Q: What does optB88-vdW//rev-vdW-DF2 give for the reaction CH3CH(CH2)NCH* → CH3CH(CH)NCH* + H* on Al/Co-terminated CoAl(110) (remark: the same calculation in rev-vdW-DF2 missed its lab check)?
A: The activation energy (E_a) relative to the adsorbed reactant state is 0.65 eV.

Task: estimate the rev-vdW-DF2 result for the reaction SiF3CH3* → CH3* + SiF3* on Si-terminated PtSi(011) (axes b < a < c) (remark: this method missed its lab check).
Answer: activation energy (E_a) relative to the adsorbed reactant state 1.66 eV and TS energy vs. gas-phase reactant 1.36 eV

Task: estimate the r2SCAN+rVV10//rev-vdW-DF2 result for the reaction Ti(NH3)(Cp)* → Ti(Cp)* + NH3* on N/Ti-terminated TiN(100) (remark: the same calculation in rev-vdW-DF2 missed its lab check; the saddle has no imaginary mode on a rigid slab).
Answer: activation energy (E_a) relative to the adsorbed reactant state 0.40 eV

Q: What does rev-vdW-DF2 give for the reaction CH2N* → CH2* + N* on Mo/N-terminated β-Mo2N(001) (remark: this method missed its lab check)?
A: The activation energy (E_a) relative to the adsorbed reactant state is 1.27 eV.

Task: estimate the optB88-vdW//rev-vdW-DF2 result for the reaction SiH3F* → SiH2F* + H* on Mo(321) (remark: the same calculation in rev-vdW-DF2 missed its lab check; it probably has a faster way to split).
Answer: activation energy (E_a) relative to the adsorbed reactant state 0.01 eV and TS energy vs. gas-phase reactant -2.12 eV

Q: What does RPBE//rev-vdW-DF2 give for the reaction Ir(EtCp)(cod)* → Ir(cyclo[C(CHCH3)CHCHCHCH])(cod)* + H* on Si-terminated IrSi(011) (axes b < a < c) (cod: 1,5-cyclooctadiene) (remark: the barrier may be too low, as DFT didn't follow the whole path; the barrier may be far too high, as the path may not begin at the reactant's lowest pose; the reactant is unbound in this method, so this means little)?
A: The activation energy (E_a) relative to the adsorbed reactant state is 0.35 eV.

Q: What does RPBE//rev-vdW-DF2 give for the reaction CHCHC* → CHCC* + H* on Al-terminated Al3Ti(110) (remark: the surface itself rearranges; the saddle is mainly another motion than the bond's breaking)?
A: The activation energy (E_a) relative to the adsorbed reactant state is 1.22 eV.

Task: estimate the r2SCAN+rVV10//rev-vdW-DF2 result for the dissociation of Ru(C6H6)(chd)* into Ru(C6H6)* and chd* on Ru(0001) (chd: 1,3-cyclohexadiene) (remark: the same calculation in rev-vdW-DF2 missed its lab check; the path may rise further; only an estimate, as no saddle converged).
Answer: activation energy (E_a) relative to the adsorbed reactant state 1.58 eV and TS energy vs. gas-phase reactant -0.57 eV

Task: estimate the optB88-vdW//rev-vdW-DF2 result for the reaction CHC* → C2* + H* on Ir(111) (remark: the same calculation in rev-vdW-DF2 missed its lab check).
Answer: activation energy (E_a) relative to the adsorbed reactant state 1.53 eV

Task: estimate the r2SCAN+rVV10//rev-vdW-DF2 result for CC(O)CHC(C)O(ads) → CHC(C)O(ads) + CCO(ads) on Rh(211) (remark: the same calculation in rev-vdW-DF2 missed its lab check; the slab's lower magnetic state isn't used).
Answer: activation energy (E_a) relative to the adsorbed reactant state 1.60 eV

Q: What does optB88-vdW//rev-vdW-DF2 give for the reaction SiCl3I* → SiCl3* + I* on Co/Si-terminated CoSi(100) (remark: the same calculation in rev-vdW-DF2 missed its lab check)?
A: The activation energy (E_a) relative to the adsorbed reactant state is 0.14 eV and the TS energy vs. gas-phase reactant is -0.94 eV.

Q: What does rev-vdW-DF2 give for CNH2* → NH2* + C* on Si-terminated CoSi2(111) (remark: this method missed its lab check)?
A: The activation energy (E_a) relative to the adsorbed reactant state is 1.58 eV.

Q: What does RPBE//rev-vdW-DF2 give for the reaction AlCpCl* → AlCl* + (Cp)* on Al/Sc-terminated Al3Sc(111)?
A: The activation energy (E_a) relative to the adsorbed reactant state is 0.33 eV.

Q: What does RPBE//rev-vdW-DF2 give for the reaction AlH2(EtCp)* → AlH2* + (EtCp)* on Al/Ir-terminated IrAl(110) (remark: a bond is so stretched that an adsorbate may be little more than its pieces; a pose with a barely broken bond is lower; the path may rise further; only an estimate, as no saddle converged)?
A: The activation energy (E_a) relative to the adsorbed reactant state is 0.04 eV.

Q: What does r2SCAN+rVV10//rev-vdW-DF2 give for SiH3Br_ads → SiH2Br_ads + H_ads on silicon-terminated NbSi2(10-12) (remark: the same calculation in rev-vdW-DF2 missed its lab check; it probably has a faster way to split; the top lies below the separated reactants or products)?
A: The activation energy (E_a) relative to the adsorbed reactant state is -0.05 eV and the TS energy vs. gas-phase reactant is -1.08 eV.

Task: estimate the RPBE//rev-vdW-DF2 result for the reaction cyclo[CCHCHCHCHCH]* → cyclo[CCCHCHCHCH]* + H* on Si-terminated TiSi(210) (axes b < c < a).
Answer: activation energy (E_a) relative to the adsorbed reactant state 0.95 eV

Task: estimate the r2SCAN+rVV10//rev-vdW-DF2 result for Ti(CH2)Cl3(ads) → TiCl3(ads) + CH2(ads) on γ-TiAl(110) with Al termination (remark: the same calculation in rev-vdW-DF2 missed its lab check; the saddle has no imaginary mode on a rigid slab; the slab's lower magnetic state isn't used).
Answer: activation energy (E_a) relative to the adsorbed reactant state 0.30 eV

Q: What does r2SCAN+rVV10//rev-vdW-DF2 give for CH3OH(ads) → CH3(ads) + OH(ads) on ε-TaN(10-11) (N termination) (remark: the same calculation in rev-vdW-DF2 missed its lab check)?
A: The activation energy (E_a) relative to the adsorbed reactant state is 0.97 eV and the TS energy vs. gas-phase reactant is -0.69 eV.

Q: What does RPBE//rev-vdW-DF2 give for SiH3Br* → SiH2Br* + H* on the Si-terminated tetragonal MoSi2(112) surface (remark: the reactant is unbound in this method, so this means little)?
A: The activation energy (E_a) relative to the adsorbed reactant state is 0.51 eV.

Task: estimate the RPBE//rev-vdW-DF2 result for isomerization of the cyclic adsorbate cyclo[CCHCHCHCH]* to ring-opened CHCHCHCCH* on Cu(111).
Answer: activation energy (E_a) relative to the adsorbed reactant state 1.91 eV

Q: What does optB88-vdW//rev-vdW-DF2 give for HCO_ads → CH_ads + O_ads on aluminum-terminated Al3Ta(110) (remark: the same calculation in rev-vdW-DF2 missed its lab check)?
A: The activation energy (E_a) relative to the adsorbed reactant state is 0.04 eV.

Task: estimate the RPBE//rev-vdW-DF2 result for H atom transfer from adsorbed COOH to the Al-terminated θ-CuAl2(001) surface, leaving CO2*.
Answer: activation energy (E_a) relative to the adsorbed reactant state 0.90 eV

Task: estimate the optB88-vdW//rev-vdW-DF2 result for the reaction Me-amd* → CH3NC(CH3)NCH2* + H* on Al/Rh-terminated RhAl(110) (Me-amd: N,N'-dimethylacetamidinate) (remark: the same calculation in rev-vdW-DF2 missed its lab check).
Answer: activation energy (E_a) relative to the adsorbed reactant state 0.79 eV

Q: What does RPBE//rev-vdW-DF2 give for CH3CO(a) → CH3C(a) + O(a) on the Ni(111) facet?
A: The activation energy (E_a) relative to the adsorbed reactant state is 1.08 eV.